DFT results

| compound | symmetry | case | method | remark | m_e* [m_0] |
|---|---|---|---|---|---|
| ZrNCl | R-3m | sheet, 3 layers | DFT-r2SCAN | - | 0.54 |
| SnSSe | C2/m | freestanding sheet, 3 layers | PBE+D3(BJ) | doubtful | 0.37 |